DFT results

formula, space group, theory, remark, energy of mixing from BaAg2 and BaCu2 in the P6/mmm structure [meV/atom]
BaCuAg, Amm2, RPA@r2SCAN, -, 9.134
Ba4CuAg7, Fmm2, optB88-vdW, doubtful: it includes the strain energy of another functional's geometry, 5.717